DFT results

| Compound | Symmetry | Method | Result |
|---|---|---|---|
| VMnGe | Pnma | r2SCAN meta-GGA | modulus of rigidity (G) 50.3 GPa; modulus of elasticity in tension 127 GPa; Poisson's coefficient ν 0.27; crystal density 6.93 g/cm3; bulk modulus −V(∂P/∂V) 88.5 GPa; universal anisotropy index A^U 6.4 |
| lithium calcium plutonium telluride (LiCa₂PuTe₄) | P2/m | r²SCAN+rVV10 | theoretical band gap Eg 0.5 eV |
| hafnium titanium nickel arsenide (HfTi₂Ni₄As₄) | Pm | r2SCAN meta-GGA | occupation n_5d per Hf atom 3.3; occupied Hf 5d band center relative to the Fermi level -3.38 eV; occupation n_3d per Ti atom 3.0; occupied Ti 3d band center relative to the Fermi level -2.35 eV; occupation n_3d per Ni atom 8.9; occupied Ni 3d band center relative to the Fermi level -2.37 eV |
| Hg(PF6)Cl | C2 | r²SCAN+rVV10 | occupation n_2p per F atom 5.6; occupied F 2p band center relative to the valence band maximum -3.32 eV |
| francium potassium selenide (Fr₃KSe₂) | P4̄m2 | r²SCAN+rVV10 shifted to the HSE06 gap | zero-frequency electronic refractive index 1.94; optical dielectric constant 3.78; refractive index at 589 nm 2.07; Δn (long-wavelength limit) 0.002; birefringence (λ = 589 nm) 0.003; direct-transition absorption onset at α = 1 × 10⁴ cm⁻¹ 2.79 eV |
| C4H12CaO10 | P-1 | r²SCAN+rVV10 | hole mass 20° off [101] 2.5 m_0; hole mass 9° off [101̄] 8.8 m_0 |
| scandium telluride (Sc₅Te₆) | C2/m | r²SCAN+rVV10 | C44 47.0 GPa; C55 48.8 GPa; C66 37.3 GPa; C15 -16.9 GPa; C25 15.6 GPa; C35 -0.6 GPa |
| FrMgBr3 | P63/mmc | r²SCAN+rVV10 | volume 33 Å³ per atom |